Computed values

Task: estimate the r2SCAN result for hexagonal B$_{16}$HfY$_{7}$ [P6/mmm].
Answer: compression modulus 176 GPa

Task: estimate the PBEsol result for orthorhombic BaPbZr$_{6}$ [Cmcm].
Answer: compression modulus 49 GPa

Task: estimate the r2SCAN result for cubic silica (SiO$_{2}$) [Ia$\bar{3}$d].
Answer: compression modulus 80 GPa
In experiments on SiO2 (α-quartz), the bulk modulus is 37.8 GPa (298 K, adiabatic, isotropic average).

Task: estimate the r2SCAN result for monoclinic Ca$_{3}$Mn$_{6}$NaO$_{16}$ [Cm].
Answer: compression modulus 134 GPa